Crystal; Space group; System; Functional; DP constant for holes [eV]
Bi4Ba3; Fdd2; temperature: 300, bands: hse06, carriers: holes, doping: 19; strained cells' levels (r²SCAN, without spin-orbit coupling); 1.6
2H-MoTe2; -; temperature: 600, bands: hse06, carriers: holes, doping: 19; strained cells' levels (r²SCAN, without spin-orbit coupling); 2.9
Tl2GeTe3; P21/c; temperature: 600, bands: hse06, carriers: holes, doping: 19; strained cells' levels (r²SCAN, without spin-orbit coupling); 1.7
Cu2SiTe3; Cc; temperature: 900, bands: hse06, carriers: holes, doping: 19; strained cells' levels (r²SCAN, without spin-orbit coupling); 2.3
minium (Pb3O4); -; -; strained cells' levels (r²SCAN, without spin-orbit coupling); 1.2
IrThSb; F-43m; temperature: 900, bands: hse06, carriers: holes, doping: 19; strained cells' levels (r²SCAN, without spin-orbit coupling); 1.0
ZnCd2HgSb4; Pc; -; strained cells' levels (r²SCAN, without spin-orbit coupling); 2.2
delafossite RhCuO2; R-3m; temperature: 600, bands: hse06, carriers: holes, doping: 19; strained cells' levels (r²SCAN, without spin-orbit coupling); 3.2
ordered Ga0.5Al0.5N; Pmc21; temperature: 300, bands: hse06, carriers: holes, doping: 19; strained cells' levels (r²SCAN, without spin-orbit coupling); 3.3
Bi4Cu3La3; I-43d; temperature: 900, bands: hse06, carriers: holes, doping: 19; strained cells' levels (r²SCAN, without spin-orbit coupling); 1.3
Bi2TeS2; R3m; -; strained cells' levels (r²SCAN, without spin-orbit coupling); 3.4
zincblende GaN; F-43m; temperature: 300, bands: hse06, carriers: holes, doping: 19; strained cells' levels (r²SCAN, without spin-orbit coupling); 1.8